DFT results

Crystal & Space group & Functional & Result \\
\hline
Ni$_{3}$RhSi$_{2}$ & Pmc2$_{1}$ & DFT (r2SCAN) & permittivity at 633 nm (ε1) 0.82; permittivity at 633 nm (ε2) 20 \\
Ca$_{4}$NiSn$_{8}$ & Pmm2 & DFT (r2SCAN) & unscreened plasma energy of free electrons 4.20 eV; least unscreened plasma energy over polarisations 2.69 eV; lowest plasmon 12.99 eV; plasmonic quality −ε1/ε2 at 633 nm 0.96; sunlight absorbed by an opaque piece 30 %; daylight through a 10 nm film 33 % \\
Ti$_{6}$Mn$_{5}$In & Immm & DFT (r2SCAN) & electrons per atom (filled shells, Ti 3d) 2.9; band centre from the Fermi level (filled shells, Ti 3d) -1.67 eV; electrons per atom (filled shells, Mn 3d) 5.8; band centre from the Fermi level (filled shells, Mn 3d) -2.24 eV; electrons per atom (filled shells, In 5s) 1.3; band centre from the Fermi level (filled shells, In 5s) -6.41 eV \\
La$_{7}$Ir$_{4}$Pd & Cm & DFT (r2SCAN) & electrons per atom (filled shells, La 5d) 2.1; band centre from the Fermi level (filled shells, La 5d) -2.35 eV; electrons per atom (filled shells, La 4f) 0.2; band centre from the Fermi level (filled shells, La 4f) -2.19 eV; electrons per atom (filled shells, Ir 5d) 8.1; band centre from the Fermi level (filled shells, Ir 5d) -2.47 eV \\
C$_{7}$H$_{9}$ClN$_{4}$O$_{2}$ & P$\bar{1}$ & r²SCAN+rVV10 & hole mass (along a) 6.0 m_e; hole mass (at 2° from the normal to the ac plane) 18 m_e; hole mass (at 8° from the normal to the ab plane) 41 m_e \\
C$_{15}$H$_{19}$NO & P$\bar{1}$ & hybrid DFT (HSE06) & calculated band gap 3.36 eV \\
Sr2RhPt & Amm2 & DFT (r2SCAN) & shear modulus 20.4 GPa; Young's modulus 53.7 GPa; Poisson ratio 0.32; density 7.08 g/cm³; hydrostatic bulk modulus 48.7 GPa; universal anisotropy index 0.74 \\
Nb$_{2}$PdSe$_{2}$S$_{4}$ & C2/m & hybrid DFT (HSE06) & calculated band gap 0.00 eV \\